Ca2 Te4 Th1 (Cmmm) was studied in SevenNet-0 (machine-learned potential), where its shear modulus (Hill average) equals 14.24 GPa, its Young's modulus (Hill average) equals 35.99 GPa, its Poisson's ratio (Hill average) equals 0.264, its longitudinal speed of sound in a polycrystal equals 2.915 km/s, its transverse speed of sound in a polycrystal equals 1.651 km/s and its elastic Debye temperature equals 163.5 K.
Within PET-MAD-S 1.6+D3(BJ) (machine-learned potential), At6 F3 La2 Y1 (Cm) is found to have a shear modulus (Hill average) of 12.67 GPa, a Young's modulus (Hill average) of 32.68 GPa, a highest zone-centre vibration of the computed cell of 259.0 cm⁻¹, an energy of mixing from LaFAt2 and YFAt2 in the R3m structure of 16.18 meV/atom and a Poisson's ratio (Hill average) of 0.290.
Cu1 In3 Ni2 (Cmmm) was studied in MACE-MPA-0 (machine-learned potential), where its shear modulus (Hill average) equals 41.88 GPa, its Young's modulus (Hill average) equals 108.2 GPa, its Poisson's ratio (Hill average) equals 0.292, its longitudinal speed of sound in a polycrystal equals 4.209 km/s, its transverse speed of sound in a polycrystal equals 2.282 km/s and its elastic Debye temperature equals 288.8 K.
MgZnInSn (P3m1) was studied in PET-MAD-S 1.6 (machine-learned potential), where its shear modulus (Hill average) equals 12.27 GPa, its Young's modulus (Hill average) equals 33.64 GPa, its elastic constant C11 equals 69.15 GPa, its elastic constant C12 equals 36.85 GPa, its elastic constant C13 equals 27.39 GPa and its elastic constant C33 equals 67.82 GPa.
Li1 Ni1 Zn5 (P4/mmm) was studied in MACE-MPA-0 (machine-learned potential), where its shear modulus (Hill average) equals 22.38 GPa, its Young's modulus (Hill average) equals 61.01 GPa, its elastic constant C11 equals 139.0 GPa, its elastic constant C12 equals 12.26 GPa, its elastic constant C13 equals 66.69 GPa and its elastic constant C33 equals 100.8 GPa.
ordered Ga$_{0.25}$Al$_{1.75}$NP (R3m) was studied in PET-OMAD-S (machine-learned potential), where its shear modulus (Hill average) equals 49.11 GPa, its Young's modulus (Hill average) equals 129.1 GPa, its elastic constant C11 equals 172.4 GPa, its elastic constant C12 equals 79.95 GPa, its elastic constant C13 equals 71.54 GPa and its elastic constant C33 equals 265.5 GPa.
Within PET-OMAD-S (machine-learned potential), Nb3 Pd1 (Pm-3n) is found to have a shear modulus (Hill average) of 68.19 GPa, a Young's modulus (Hill average) of 181.3 GPa, an elastic constant C11 of 314.1 GPa, an elastic constant C12 of 108.4 GPa, an elastic constant C44 of 51.49 GPa and a highest zone-centre vibration of the computed cell of 239.1 cm⁻¹.
Within MACE-MPA-0 (machine-learned potential), SrPdZn2In (Imm2) is found to have a shear modulus (Hill average) of 16.75 GPa, a Young's modulus (Hill average) of 44.60 GPa, a Poisson's ratio (Hill average) of 0.332, a longitudinal speed of sound in a polycrystal of 3.199 km/s, a transverse speed of sound in a polycrystal of 1.606 km/s and an elastic Debye temperature of 190.0 K.
Within PBEsol, CaZrP2O8 (P-3m1) is found to have a shear modulus (Hill average) of 45.42 GPa, a Young's modulus (Hill average) of 115.8 GPa, an elastic constant C11 of 186.5 GPa, an elastic constant C12 of 88.99 GPa and an elastic constant C13 of 37.42 GPa.
Al1 Cd1 In1 O4 (Imma) was studied in MACE-MPA-0 (machine-learned potential), where its shear modulus (Hill average) equals 56.22 GPa, its Young's modulus (Hill average) equals 148.9 GPa, its highest zone-centre vibration of the computed cell equals 628.0 cm⁻¹, its energy of mixing from CdAl2O4 and CdIn2O4 in the Fd-3m structure equals 32.95 meV/atom, its Poisson's ratio (Hill average) equals 0.325 and its longitudinal speed of sound in a polycrystal equals 5.996 km/s.
Mo2 Pt1 Ti1 (P4$_2$/mmc) was studied in EAM (force field), where its shear modulus (Hill average) equals 78.58 GPa, its Young's modulus (Hill average) equals 209.6 GPa, its elastic constant C11 equals 348.4 GPa, its elastic constant C12 equals 124.1 GPa, its elastic constant C13 equals 137.1 GPa and its elastic constant C33 equals 405.7 GPa.
MgSnN2 (I-42d) was studied in PET-OMAD-S (machine-learned potential), where its shear modulus (Hill average) equals 58.79 GPa, its Young's modulus (Hill average) equals 152.6 GPa, its elastic constant C11 equals 168.2 GPa, its elastic constant C12 equals 99.36 GPa, its elastic constant C13 equals 105.8 GPa and its elastic constant C33 equals 173.9 GPa.
NaAgTe (P63/mmc) was studied in SevenNet-l3i5 (machine-learned potential), where its shear modulus (Hill average) equals 10.47 GPa, its Young's modulus (Hill average) equals 28.12 GPa, its elastic constant C11 equals 70.91 GPa, its elastic constant C12 equals 44.38 GPa, its elastic constant C13 equals 18.10 GPa and its elastic constant C33 equals 23.98 GPa.
Within SevenNet-0 (machine-learned potential), C5 Nb2 Si2 Ta1 (P3m1) is found to have a shear modulus (Hill average) of 61.12 GPa, a Young's modulus (Hill average) of 167.7 GPa, an elastic constant C11 of 309.5 GPa, an elastic constant C12 of 162.9 GPa, an elastic constant C13 of 162.9 GPa and an elastic constant C33 of 371.0 GPa.
Mo2BP (P63/mmc) was studied in PET-OMAD-S (machine-learned potential), where its shear modulus (Hill average) equals 91.40 GPa, its Young's modulus (Hill average) equals 241.6 GPa, its elastic constant C11 equals 292.7 GPa, its elastic constant C12 equals 149.7 GPa, its elastic constant C13 equals 214.9 GPa and its elastic constant C33 equals 329.9 GPa.
Ca3 F2 Si1 (Cmcm) was studied in PET-MAD-S 1.6 (machine-learned potential), where its shear modulus (Hill average) equals 24.46 GPa, its Young's modulus (Hill average) equals 62.39 GPa, its Poisson's ratio (Hill average) equals 0.275, its longitudinal speed of sound in a polycrystal equals 5.750 km/s, its transverse speed of sound in a polycrystal equals 3.201 km/s and its elastic Debye temperature equals 381.1 K.
D022 MoNi$_3$ (I4/mmm) was studied in MACE-MPA-0 (machine-learned potential), where its shear modulus (Hill average) equals 104.5 GPa, its Young's modulus (Hill average) equals 275.8 GPa, its elastic constant C11 equals 340.3 GPa, its elastic constant C12 equals 212.0 GPa, its elastic constant C13 equals 200.5 GPa and its elastic constant C33 equals 382.8 GPa.
Zr2VTiSi4 (Pm) was studied in MACE-MPA-0 (machine-learned potential), where its shear modulus (Hill average) equals 87.27 GPa, its Young's modulus (Hill average) equals 216.9 GPa, its Poisson's ratio (Hill average) equals 0.243, its longitudinal speed of sound in a polycrystal equals 7.076 km/s, its transverse speed of sound in a polycrystal equals 4.125 km/s and its elastic Debye temperature equals 541.4 K.
Mg1 Rh1 Zn1 Zr1 (F-43m) was studied in PET-OMat-S (machine-learned potential), where its shear modulus (Hill average) equals 35.64 GPa, its Young's modulus (Hill average) equals 96.56 GPa, its elastic constant C11 equals 137.5 GPa, its elastic constant C12 equals 97.51 GPa, its elastic constant C44 equals 52.45 GPa and its Poisson's ratio (Hill average) equals 0.355.
Within PET-OMAD-S+D3(BJ) (machine-learned potential), K2CaTe2 (Ibam) is found to have a shear modulus (Hill average) of 4.79 GPa, a Young's modulus (Hill average) of 13.14 GPa, a Poisson's ratio (Hill average) of 0.371, a longitudinal speed of sound in a polycrystal of 2.707 km/s, a transverse speed of sound in a polycrystal of 1.225 km/s and an elastic Debye temperature of 121.4 K.
Within PET-OMAD-S (machine-learned potential), Al1 Cu1 Zn2 (Pmmn) (remark: doubtful: it relaxed to a cell whose proportions differ from the given one's by over 8%) is found to have a shear modulus (Hill average) of 27.80 GPa, a Young's modulus (Hill average) of 76.00 GPa, a Poisson's ratio (Hill average) of 0.367, a longitudinal speed of sound in a polycrystal of 4.402 km/s, a transverse speed of sound in a polycrystal of 2.018 km/s and an elastic Debye temperature of 284.7 K.
Mo1 O4 Y1 (C2/c) was studied in MACE-MPA-0 (machine-learned potential), where its shear modulus (Hill average) equals 56.55 GPa, its Young's modulus (Hill average) equals 150.0 GPa, its highest zone-centre vibration of the computed cell equals 718.5 cm⁻¹, its Poisson's ratio (Hill average) equals 0.326, its longitudinal speed of sound in a polycrystal equals 6.361 km/s and its transverse speed of sound in a polycrystal equals 3.230 km/s.
Within r2SCAN, Ni1 Pd3 Ru4 Si4 (I-42m) (remark: doubtful: the cell is unstable against strain in DFT) is found to have a shear modulus (Hill average) of 53.58 GPa, a Young's modulus (Hill average) of 147.5 GPa, an elastic constant C11 of 285.8 GPa, an elastic constant C12 of 128.4 GPa, an elastic constant C13 of 155.2 GPa and an elastic constant C33 of 374.1 GPa.
As1 Ca4 Cl1 S2 (I4/mmm) was studied in MACE-MPA-0 (machine-learned potential), where its shear modulus (Hill average) equals 32.88 GPa, its Young's modulus (Hill average) equals 81.11 GPa, its elastic constant C11 equals 116.4 GPa, its elastic constant C12 equals 25.10 GPa, its elastic constant C13 equals 20.94 GPa and its elastic constant C33 equals 92.91 GPa.
Within MACE-MPA-0 (machine-learned potential), N3 Nb1 Ti1 Zr1 (Imm2) is found to have a shear modulus (Hill average) of 89.98 GPa, a Young's modulus (Hill average) of 242.7 GPa, a Poisson's ratio (Hill average) of 0.349, a longitudinal speed of sound in a polycrystal of 7.493 km/s, a transverse speed of sound in a polycrystal of 3.611 km/s and an elastic Debye temperature of 543.6 K.
ordered CaGa$_{0.5}$Al$_{0.5}$ (Cmcm) was studied in PET-OMAD-S (machine-learned potential), where its shear modulus (Hill average) equals 27.60 GPa, its Young's modulus (Hill average) equals 67.65 GPa, its Poisson's ratio (Hill average) equals 0.225, its longitudinal speed of sound in a polycrystal equals 5.050 km/s, its transverse speed of sound in a polycrystal equals 3.007 km/s and its elastic Debye temperature equals 343.3 K.
Within PET-MAD-S 1.6 (machine-learned potential), Ga4 Hg1 P4 Se1 (R3m) is found to have a shear modulus (Hill average) of 40.32 GPa, a Young's modulus (Hill average) of 101.8 GPa, an elastic constant C11 of 129.0 GPa, an elastic constant C12 of 41.60 GPa, an elastic constant C13 of 35.89 GPa and an elastic constant C33 of 161.2 GPa.
Within PET-OMat-S (machine-learned potential), I1 Mg1 S1 Sb1 Se1 (C2/m) is found to have a shear modulus (Hill average) of 18.15 GPa, a Young's modulus (Hill average) of 44.41 GPa, a highest zone-centre vibration of the computed cell of 287.7 cm⁻¹, an energy of mixing from MgSbSe2I and MgSbS2I in the C2/m structure of -1.336 meV/atom, a Poisson's ratio (Hill average) of 0.224 and a longitudinal speed of sound in a polycrystal of 3.294 km/s.
Within PET-OMat-S (machine-learned potential), P2 Pt1 Si1 (P-4m2) is found to have a shear modulus (Hill average) of 29.50 GPa, a Young's modulus (Hill average) of 81.52 GPa, an elastic constant C11 of 157.6 GPa, an elastic constant C12 of 70.37 GPa, an elastic constant C13 of 101.7 GPa and an elastic constant C33 of 190.1 GPa.
Al2 Ga1 N6 Sc3 (P-3m1) was studied in PET-OMAD-S (machine-learned potential), where its shear modulus (Hill average) equals 128.5 GPa, its Young's modulus (Hill average) equals 323.4 GPa, its elastic constant C11 equals 435.1 GPa, its elastic constant C12 equals 131.3 GPa, its elastic constant C13 equals 101.7 GPa and its elastic constant C33 equals 464.4 GPa.
Ca1 Li2 O4 Ti1 (I-42m) was studied in MACE-MPA-0 (machine-learned potential), where its shear modulus (Hill average) equals 25.48 GPa, its Young's modulus (Hill average) equals 68.12 GPa, its elastic constant C11 equals 191.1 GPa, its elastic constant C12 equals 45.46 GPa, its elastic constant C13 equals 57.23 GPa and its elastic constant C33 equals 55.09 GPa.
Pd5 Ru1 (P-62m) was studied in PBEsol, where its shear modulus (Hill average) equals 62.97 GPa, its Young's modulus (Hill average) equals 172.8 GPa, its elastic constant C11 equals 332.7 GPa, its elastic constant C12 equals 180.1 GPa, its elastic constant C13 equals 163.0 GPa and its elastic constant C33 equals 352.3 GPa.